Q: What does PET-OMAD-S (machine-learned potential) give for tetragonal CsTi2CP in No. 99?
A: The lowest q = 0 optical phonon frequency ν_opt (minus sign if imaginary) is 57.92 cm⁻¹.

Q: What does DFT (PBEsol) give for tetragonal ThGeSe in No. 139?
A: The arithmetic mean of the Voigt and Reuss shear moduli is 54.80 GPa, the Young's modulus (Voigt–Reuss–Hill average) is 138.8 GPa, the stiffness matrix element C11 is 167.9 GPa, the stiffness matrix element C12 is 69.04 GPa, the stiffness matrix element C13 is 66.38 GPa and the stiffness matrix element C33 is 154.8 GPa.